compound	case	functional	remark	result
a Ga vacancy near the interface of Al2O3 on GaN(0001)	6.1 Å into the GaN from interface 1, the Ga face, (0001), of GaN against Al2O3, at a site bonded to 4 N	HISS	one site in one model; a metastable level in HSE06; the defect moves or rebonds away from this site; not converged with the cell's size; a broken-symmetry spin state; the same calculation in HSE06 missed its lab check	(+2/+1) charge transition level above the VBM of GaN 1.23 eV
N vacancy near the interface of SiO2 deposited on the polar faces of GaN	1.3 Å into the GaN from interface 1, the Ga face, (0001), of GaN against SiO2	HISS	one site in one model; the defect moves or rebonds away from this site; includes a wider rearrangement of the stack; the same calculation in HSE06 missed its lab check	(+1/0) charge transition level above the VBM of GaN 3.21 eV; (0/-1) charge transition level above the VBM of GaN 3.55 eV